DFT results

When Pb<sub>4</sub>MgSe<sub>2</sub>S<sub>3</sub> [Imm2, no. 44] is calculated with DFT-HSE06 (remark: doubtful: it includes the strain energy of another functional's geometry), the energy of mixing from MgPb4S5 and MgPb4Se5 in the Immm structure is 6.702 meV/atom.